Compound & Symmetry & Functional & Remark & Result \\
\hline
Zn$_{4}$Y & No. 63 & DFT (r2SCAN) & metallic, and in good metals electrons carry most of the heat & ratio of bulk to shear moduli (K/G) 3.39; compressional wave velocity 4.25 km/s; S-wave velocity V$_{S}$ 1.95 km/s; Debye-averaged speed of sound 2.20 km/s; T$_{Debye}$ 252 K; minimum phonon thermal conductivity 0.67 W/mK \\
Au2SnSb & P4/mmm & DFT (r2SCAN) & - & average volume per atom 23.1 Å3/atom \\
WTl$_{2}$Br$_{6}$ & No. 87 & r2SCAN+U+rVV10 & - & E(VB) − E(VB−1) in the spin channel of the valence-band maximum 0.08 eV \\
YCm$_{4}$N$_{5}$ & No. 87 & DFT (r2SCAN) & - & magnitude of the Cm spin magnetic moment with spin-orbit coupling 6.29 μB; net spin moment with SOC 27.25 μB per formula unit \\